Calculated properties

aqueous cleavage of the Ge-Si bond of Ge(OH)2-Si on an edge of a ten-atom cage cut from silicon and capped with H, as on a (100) face, with Si elsewhere (a cluster model of SiGe) by water, +3 explicit H2O, pure H2O, associative, not the lowest path found by ωB97M-V/C-PCM//B3LYP-D4 (remark: this method missed its lab check; ωB97M-V's barriers for Ge and SiGe are far above those from measured etch rates) => maximum Gibbs energy rise from the reactants or any minimum to a later transition state at 25 °C 138.3 kJ mol⁻¹
N vacancy with added Cl near the interface of SiO₂ on the polar faces of GaN, 1.3 Å from the SiO₂/Ga-face GaN(0001) interface (interface 1), on the GaN side by HSE06 hybrid DFT (remark: one site in one model) => total spin magnetic moment (q = +2) 0.00 Bohr magnetons, d_min of the Cl atom (bond to Ga, q = +2) 2.389 Å, IAO-based partial atomic charge on Cl at total charge +2 0.00 e
ordered Hf₀.₅Zr₀.₅O₂ (Pc, no. 7), Sc-C pair (Sc(Hf)–C(O)), chemically ordered alloy, most stable configuration at every charge state by DD-r²SCAN (remark: the pair may not be bound; not checked against measurements) => lowest diagonal component of the elastic dipole tensor in its principal axes, for charge state -3 and a Fermi level at the valence band edge (positive if it swells the crystal) 6.6 eV, intermediate principal double-force moment of the defect (elastic dipole, positive = expansive), charge -3, Fermi level at the top of the valence band 20.5 eV, maximum principal elastic dipole, charge -3, EF − E_VBM = 0 (positive for expansion) 21.4 eV
wurtzite AlN alloyed with Be and Ge at 12.5% and 12.5% of the cation sites, respectively, no applied stress, one quasirandom Al₃₆Be₆Ge₆N₄₈ supercell, single-domain homogeneous reversal by way of the h-BN-type structure by HSE06 on r²SCAN+rVV10 geometries => calculated band gap (at the transition state) 3.23 eV
amorphous In-Ga-Zn oxide (In:Ga:Zn = 5:1:3), Zn atom (with a share of the trapped electrons; neighbours O at 2.02, 2.02 and 2.04 Å; nearest metal In at 2.75 Å; 1.69 Å from the defect) at an O vacancy (charge 0; the missing O was bonded to 3 In and 1 Zn; nearest metals Zn at 1.7 Å, In at 2.0 Å, In at 2.2 Å, In at 2.8 Å and Zn at 3.0 Å) by r2SCAN meta-GGA (remark: not checked against measurements; a learned potential made the glass; it may ionize in a larger cell; with the core hole its sign may differ) => Zn 1s BE shift (initial state only) vs. mean Zn BE of the defect-free film 0.65 eV, Zn 1s BE shift (initial state only, same atom, defective minus pristine) 0.77 eV
H interstitial in amorphous In-Ga-O (In:Ga = 1:2), N = 180 atoms, sample 6 by HISS + transition-state theory with r²SCAN prefactors (remark: a learned potential made the glass; the activation energy is too high, to judge by measurements) => trap-limited defect diffusivity at 100 °C as log10(D in cm²/s), EF at the CBM, trapping in charge state -1 -17.3, trap-limited defect diffusivity at 200 °C as log10(D in cm²/s), EF at the CBM, trapping in charge state -1 -14.1, trap-limited defect diffusivity at 300 °C as log10(D in cm²/s), EF at the CBM, trapping in charge state -1 -12.0
AlAs (F-43m, no. 216), sheared along [11-2] on the (111) plane with hydrostatic pressure held at 4 GPa, remaining stresses relaxed, stress and strain referenced to the hydrostatically compressed crystal by DFT (PBEsol) => true shear stress at a shear strain of 21% 3.78 GPa, true shear stress at a shear strain of 24.5% 3.96 GPa, true shear stress at a shear strain of 28% 3.97 GPa, true shear stress at a shear strain of 31.5% 3.88 GPa
initially bare Mo(100), after adsorbing 15.2 Br per nm², 0.79 nm² cell by r²SCAN+rVV10 (remark: a rebuilt layer, which a real surface needn't reach; r2SCAN+rVV10's magnetism here may be an artefact) => mean net atomic charge (Bader) before modification, surface Mo that gains 3 added Br neighbours -0.10 e, mean Bader charge of surface Mo bonded to 3 added Br, after modification 0.41 e, average initial length of the Mo–Mo back bonds left unbroken by the modification, for surface Mo atoms that bond to 3 added Br 2.692 Å, average length of the unbroken Mo–Mo back bonds after surface modification, for surface Mo atoms with 3 added Br attached 2.815 Å
Ir(C2H4)2Cp adsorbed on Ir(111) precovered with 5.0 O per nm², simulation cell of 1.61 nm² in the surface plane by RPBE//rev-vdW-DF2 (remark: the same calculation in rev-vdW-DF2 missed its lab check on clean surfaces) => formation energy (against Ir(C2H4)2Cp(g)) 0.26 eV, adsorption energy relative to that on the clean surface (positive = destabilized) -0.07 eV
transition state for diffusion of H into the TiN(100) surface, H overlayer of 9.8 nm⁻² (7/cell), least-bound adatom between its lowest-energy sites at depth ≤ 2.15 Å and at 2.15–4.3 Å, the rest remaining on the surface by rev-vdW-DF2 => lower frequency of the two H modes orthogonal to the reaction coordinate in a rigid host 1356 cm-1, higher of the two H vibrational frequencies perpendicular to the path (host atoms fixed) 1419 cm-1
amorphous In-Ga-Zn oxide (In:Ga:Zn = 1:4:1), O atom (bonded to 1 In and 3 Ga; 3.76 Å from the defect) at an O vacancy with one H 2.6 Å away (charge -1; as H on metal; the missing O was bonded to 1 In and 2 Ga; the metals nearest to the vacant site are Ga at 1.4 Å, In at 1.9 Å, Ga at 2.1 Å, Zn at 3.1 Å and Ga at 3.4 Å) by r2SCAN meta-GGA (remark: such values missed their lab check; a learned potential made the glass; metals trap two of the electrons, and in HSE06 such forms are almost never as stable as charge +1) => ¹⁷O quadrupole coupling C_Q (eQV_zz/h) -2.30 MHz, EFG asymmetry parameter η 0.17
the gas-phase ligand exchange Ir(EtCp)(CO)2 + AlCl3 → IrCl(CO)2 + Al(EtCp)Cl2 by r²SCAN-D4//ωB97X-D3(BJ) (remark: not checked against measurements) => singlet TS enthalpy at 298 K with respect to the isolated reactants (step 2 of 2) 17.3 kJ mol⁻¹